According to DFT-r2SCAN, the (100) surface of GdAlO3 perovskite in Pnma (10.6 Å film) has an electron affinity of 2.53 eV.